GGA-PBEsol gives Sn (Cmmm) a transverse speed of sound in a polycrystal of 1.395 km/s and an elastic Debye temperature of 154.7 K. Experiment gives Sn (I41/amd) a transverse speed of sound of 1.67 km/s (298 K). Experiment gives Sn (phase not stated) a Debye temperature of 200 K (low-temperature limit).
GGA-PBEsol predicts that Al3P2As (P3m1) has a transverse speed of sound in a polycrystal of 3.923 km/s and an elastic Debye temperature of 469.3 K.
r²SCAN gives Al (Fm-3m) a transverse speed of sound in a polycrystal of 3.984 km/s and an elastic Debye temperature of 526.8 K. In experiments on Al (Fm-3m), the transverse speed of sound is 3111 m/s, or 3.111 km/s (isotropic, derived from tabulated elastic moduli) and the Debye temperature is 398 K (representative value).
GGA-PBEsol gives ordered Sc0.25Ga0.25Al0.5N (Cm) a transverse speed of sound in a polycrystal of 4.434 km/s and an elastic Debye temperature of 651.9 K.
MACE-MPA-0 (machine-learned potential) predicts that NbAlPbLaO6 (P42/mmc) has a transverse speed of sound in a polycrystal of 2.996 km/s and an elastic Debye temperature of 431.3 K.
GGA-PBEsol gives ordered Sn0.5GeSi1.5N4 (Pm) a transverse speed of sound in a polycrystal of 4.106 km/s and an elastic Debye temperature of 595.9 K.
GGA-PBE predicts that zinc-blende CdS (F-43m) has a transverse speed of sound in a polycrystal of 1.959 km/s and an elastic Debye temperature of 221.7 K. In the lab, CdS (P63mc) shows a transverse speed of sound of 1.76 km/s and a Debye temperature of 219 K.
GGA-PBEsol gives ZrS2 (Pca21) a transverse speed of sound in a polycrystal of 3.081 km/s and an elastic Debye temperature of 381.3 K.